Task: estimate the HISS result for a neutral Ca vacancy (12-fold site) in Ca3Ag2Al9 (C2/m) (28-atom cell).
Answer: density of states N(E) averaged over approximately E_F ± 0.4 eV 0.228 states/eV per atom

Q: What does PBEsol+U give for a neutral Hf vacancy (site 2 of 2) in TiHf2NbO8 (P1) (36-atom cell)?
A: The density of states N(E) averaged over approximately E_F ± 0.4 eV is 0.045 states/eV per atom, the spin polarization around the Fermi energy is -27.07 %, the total spin magnetic moment of the cell is 0.963 μ_B and the maximum atom-resolved spin moment is 0.470 μ_B.

Task: estimate the r2SCAN+rVV10 result for cadmium at the silver position in W4Ag (I4/m, No. 87) (1 in 5).
Answer: density of states N(E) averaged over approximately E_F ± 0.4 eV 0.704 states/eV per atom

Q: What does LDA give for a neutral Ru-on-P antisite in Ru3P2 (P-3m1) (30-atom cell)?
A: The density of states N(E) averaged over approximately E_F ± 0.4 eV is 0.593 states/eV per atom.